DFT results

compound & system & method & remark & result \\
\hline
a-Al$_2$O$_3$ (7.2 OH/nm²) & reaction AcOH → OAc* + H* (by O-H scission; AcOH = acetic acid), 1.11 nm² cell, gas at 10 Pa & transition-state theory on rev-vdW-DF2//r2SCAN+rVV10 & this method missed its lab check on sticking probabilities; includes a surface proton's move; one patch of a glass that a learned potential made; the product can fall back, so it assumes a further step that takes 1 s; the slab has a lower form & common logarithm of the net per-site reaction rate in s⁻¹ at 150 °C, competition from other reactions ignored 0.2; common logarithm of the net per-site reaction rate in s⁻¹ at 250 °C, competition from other reactions ignored -1.3; common logarithm of the net per-site reaction rate in s⁻¹ at 350 °C, competition from other reactions ignored -3.2; common logarithm of the net per-site reaction rate in s⁻¹ at 450 °C, competition from other reactions ignored -4.5 \\
amorphous Si3N4 with 4.3 NH2 and 4.3 NH per nm² & reaction N-H* + WCl5 → N-WCl4* + HCl at a full inhibitor layer of acetic acid (bound by AcOH + NH2* → C2H3O2* + NH3; 4.3 per nm²), less one molecule per cell,, 1.16 nm² cell, gas at 10 Pa & transition-state theory on r2SCAN+rVV10 & not checked against measurements; an unconfirmed saddle; its edge-sharing tetrahedra may be unusually reactive; one patch of a glass that a learned potential made; the slab has a lower form; with estimated vibrations & common logarithm of the net per-site reaction rate in s⁻¹ at 250 °C, competition from other reactions ignored -2.5; common logarithm of the net per-site reaction rate in s⁻¹ at 400 °C, competition from other reactions ignored -2.2; common logarithm of the net per-site reaction rate in s⁻¹ at 550 °C, competition from other reactions ignored -1.9 \\
bare Ru(0001) & reaction [C3H7O]* + Hf(NMe2)4 → NMe2* + [C3H7O]Hf(NMe2)3 (Hf(NMe2)4 = tetrakis(dimethylamido)hafnium) at a full inhibitor layer of isopropanol (bound by iPrOH → C3H7O* + ½ H2; 3.8 per nm²), less one molecule per cell,, 1.57 nm² cell, gas at 10 Pa & transition-state theory on rev-vdW-DF2//r2SCAN+rVV10 & not checked against measurements; from a constrained structure, not a true saddle; the top may be a constrained point on the way into the layer; with estimated vibrations & common logarithm of the net per-site reaction rate in s⁻¹ at 150 °C, competition from other reactions ignored -6.4; common logarithm of the net per-site reaction rate in s⁻¹ at 250 °C, competition from other reactions ignored -6.4; common logarithm of the net per-site reaction rate in s⁻¹ at 350 °C, competition from other reactions ignored -6.3 \\
a-SiO$_2$ (4.1 OH/nm²) & reaction O-H* + RuCp2 → O-Ru(C5H5)* + CpH (RuCp2 = bis(cyclopentadienyl)ruthenium) at a full inhibitor layer of butylphosphonic acid (bound by BuPO3H2 + OH* → PC4H10O3* + H2O; 3.4 per nm²), 1.45 nm² cell, gas at 10 Pa & transition-state theory on r2SCAN+rVV10 & not checked against measurements; a structure isn't fully relaxed; from a constrained structure, not a true saddle; one patch of a glass that a learned potential made; the final products' energy is unknown; the slab has a lower form; with estimated vibrations & common logarithm of the net per-site reaction rate in s⁻¹ at 150 °C, competition from other reactions ignored -73.8; common logarithm of the net per-site reaction rate in s⁻¹ at 250 °C, competition from other reactions ignored -59.9; common logarithm of the net per-site reaction rate in s⁻¹ at 350 °C, competition from other reactions ignored -50.4 \\
amorphous HfO2 with 6.7 OH per nm² & reaction [C4H7O2]* + HfCp(NMe2)3 → NMe2* + [C4H7O2]Hf(C5H5)(NMe2)2* (HfCp(NMe2)3 = (cyclopentadienyl)tris(dimethylamido)hafnium) at a full inhibitor layer of butanoic acid (bound by nPrCOOH + OH* → C4H7O2* + H2O; 5.0 per nm²), 1.19 nm² cell, gas at 10 Pa & transition-state theory on optB88-vdW//r2SCAN+rVV10 & not checked against measurements; from a constrained structure, not a true saddle; one patch of a glass that a learned potential made; the final products' energy is unknown; with estimated vibrations & common logarithm of the net per-site reaction rate in s⁻¹ at 150 °C, competition from other reactions ignored -45.4; common logarithm of the net per-site reaction rate in s⁻¹ at 250 °C, competition from other reactions ignored -38.1; common logarithm of the net per-site reaction rate in s⁻¹ at 350 °C, competition from other reactions ignored -33.1 \\
clean (110) facet of Mo & reaction [O]* + MoO2Cl2 → Cl* + [O]MoO2Cl* at a full inhibitor layer of CF3COOH (bound by CF3COOH → C2OF3* + O* + ½ H2; 3.9 per nm²), 1.54 nm² cell, gas at 10 Pa & transition-state theory on rev-vdW-DF2//r2SCAN+rVV10 & not checked against measurements; the product can fall back, so it assumes a further step that takes 1 s; with estimated vibrations & common logarithm of the net per-site reaction rate in s⁻¹ at 250 °C, competition from other reactions ignored -11.8; common logarithm of the net per-site reaction rate in s⁻¹ at 400 °C, competition from other reactions ignored -12.4; common logarithm of the net per-site reaction rate in s⁻¹ at 550 °C, competition from other reactions ignored -12.7 \\
clean (110) facet of W & reaction Mo(NtBu)2(NMe2)2 → Mo(NtBu)(NMe2)2* + NtBu* (Mo(NtBu)2(NMe2)2 = bis(tert-butylimido)bis(dimethylamido)molybdenum), 1.48 nm² cell, gas at 10 Pa & transition-state theory on rev-vdW-DF2//r2SCAN+rVV10 & this method missed its lab check on sticking probabilities; other bonds change too; the saddle covers only part of the step; with estimated vibrations & common logarithm of the net per-site reaction rate in s⁻¹ at 150 °C, competition from other reactions ignored 4.2; common logarithm of the net per-site reaction rate in s⁻¹ at 250 °C, competition from other reactions ignored 4.1; common logarithm of the net per-site reaction rate in s⁻¹ at 350 °C, competition from other reactions ignored 4.1; common logarithm of the net per-site reaction rate in s⁻¹ at 450 °C, competition from other reactions ignored 4.0 \\
bare TiN(100) & reaction HfCp(NMe2)3 → Hf(C5H5)(NMe2)2* + NMe2* (HfCp(NMe2)3 = (cyclopentadienyl)tris(dimethylamido)hafnium), 1.16 nm² cell, gas at 10 Pa & transition-state theory on optB88-vdW//r2SCAN+rVV10 & r2SCAN+rVV10 missed its lab check on sticking probabilities; a higher saddle may lie on the way; crowded by its periodic images; the product can fall back, so it assumes a further step that takes 1 s & common logarithm of the net per-site reaction rate in s⁻¹ at 150 °C, competition from other reactions ignored 1.7; common logarithm of the net per-site reaction rate in s⁻¹ at 250 °C, competition from other reactions ignored -0.1; common logarithm of the net per-site reaction rate in s⁻¹ at 350 °C, competition from other reactions ignored -3.2; common logarithm of the net per-site reaction rate in s⁻¹ at 450 °C, competition from other reactions ignored -5.5 \\